r²SCAN predicts that BaMg2Ge2 (I4/mmm, No. 139) has a plasma energy of 1.95 eV, a Fermi velocity vF (rms) of 4.64 ×10⁵ m/s, an interconnect figure of merit ρλ of 63.3 ×10⁻¹⁶ Ω m², a smallest intraband plasma frequency of 1.93 eV, a maximum plasma frequency of 1.98 eV and a resistivity–mean free path product along the best axis of 59.9 ×10⁻¹⁶ Ω m².